Calculated properties

GaInPSb [#8] by PET-OMAD-S+D3(BJ) (machine-learned potential) => energy of formation -0.09 eV per atom
ZnMg3O4 [#123] by PET-OMAD-S+D3(BJ) (machine-learned potential) => volume 9.2 Å³ per atom
Ge3Si3N8 [R3], neutral Si vacancy, 28-atom cell by PBEsol => net spin moment of the cell 4 μB
ZnMgF4 [#113], (100)-oriented surface, 9.5 Å thick film by PBEsol+U (remark: doubtful: it includes the strain energy of another functional's geometry) => surface energy 0.67 J/m²
Al2In2As3N [#156] by PET-OMat-S (machine-learned potential) (remark: doubtful: the cell and its end members may not have kept one structure) => energy of mixing from InAlN2 and InAlAs2 in the P3m1 structure 170.7 meV/atom
rutile HfO2 [#136], (001)-oriented surface, 6.4 Å thick film by PBEsol => mean distance to the nearest neighbour 1.947 Å, distance between the film's outermost nuclei 4.951 Å, shortest distance between two atoms 1.924 Å
Mg5Cd2O7 [C2/m], neutral O vacancy (site 3 of 4), 42-atom cell, from the pure elements by PBEsol => defect formation energy 5.26 eV
ZnNiLa2O6 [#148], neutral antisite Ni on the Zn sublattice (NiZn), 40-atom supercell by PBEsol => mean outward shift of the defect site's first shell of neighbours -0.093 Å, largest shift of a host atom 0.101 Å
Ga5Al2P2As5 [Cm], neutral Ga vacancy (site 5 of 5), 42-atom cell, from the pure elements by SevenNet-l3i5 (machine-learned potential) => defect formation energy 2.92 eV
Ir2SbAsS2 [#4] by PET-OMAD-S+D3(BJ) (machine-learned potential) => lowest optical phonon at the zone centre (negative if imaginary) 108.3 cm⁻¹
Ti5CN4 [C2/m], neutral C-on-N antisite (site 2 of 2), 30-atom cell by LDA => density of states within about 0.4 eV of the Fermi level 0.351 states/eV per atom
NbTaC [#156], (11-20)-oriented surface, 4.7 Å thick film by PBEsol => work function 3.58 eV
Mo3RuSi8 [#65], neutral Mo vacancy (VMo) (site 1 of 2), 24-atom supercell by r2SCAN => density of states within about 0.4 eV of the Fermi level 0.338 states/eV per atom
BN, two-dimensional crystal, +1.6% in-plane biaxial strain by PBE0@PBE => ionization potential 7.06 eV
Hf6CN5 [#10] by revTPSS => density of states within about 0.4 eV of the Fermi level 0.271 states/eV per atom
Ga3SbS4 [#139], substitutional Sn impurity at the Sb site (SnSb), 1 out of 4 by PET-OMat-S (machine-learned potential) => substitution energy -0.59 eV